Calculated properties

Within GGA-PBEsol, WMoRhAl5 [P4/mmm] is found to have a lowest optical phonon frequency at Γ (imaginary shown as negative) of 82.45 cm^-1, a ρph(300 K) in the ab plane of 60.67 uOhm cm, a phonon-limited resistivity along the c axis at 300 K of 68.36 uOhm cm, an electron-phonon coupling constant λ of 0.724 and a mean free path of electrons at 300 K of 2.451 nm.